With r²SCAN, we obtain for a Zn atom (bonded to 4 O; to 5 O without the defect; 3.41 Å from the defect) at interstitial H (charge -1; as a hydroxyl; nearest metals Zn at 2.4 Å, Ga at 2.4 Å, Ga at 2.5 Å, Ga at 2.6 Å and In at 2.7 Å) in a-InGaZnO4 at a low density of 5.53 g/cm³ (remark: not checked against measurements; a learned potential made the glass; metals trap two of the electrons, and in HSE06 such forms are almost never as stable as charge +1; includes a lasting rearrangement of the glass; without the cell's charged background, about 0.2 eV higher per unit of positive charge; with the core hole its sign may differ) an initial-state zinc 1s core-electron binding energy minus its mean value in the film without defects of 0.22 eV and an initial-state zinc 1s core-electron binding energy minus that of the same atom without the defect of 0.49 eV.